| Crystal | Case | Functional | Remark | Zero-point correction to the reaction energy [eV] |
|---|---|---|---|---|
| otherwise clean Si(001)-2×1 | reaction Si2H5* → SiH2* + SiH3* (decomposition of an adsorbed fragment; the group's SiH3 moves to a surface Si atom that is three or more bonds from its site, and its Si atom bonds to a surface Si atom that is bonded to its site) at neighbouring atoms of two dimers in one row (Si-Si2H5 and Si-H), 2.36 nm² cell | r²SCAN+rVV10 | a bare dimer is flat rather than buckled in some state | 0.00 |